compound  case  theory  remark  ¹⁷O C_Q [MHz]
amorphous InGaZnO₄ (a-InGaZnO₄)  O atom (bonded to 2 In, 1 Ga and 1 Zn; 3.81 Å from the defect) at interstitial H (charge -1; as H on metal; nearest metals Zn at 1.6 Å, Ga at 1.8 Å, Ga at 2.7 Å, In at 3.1 Å and Ga at 3.3 Å)  HSE06 on r2SCAN geometries  such values missed their lab check; a learned potential made the glass; usually not the lowest form at this charge  -3.57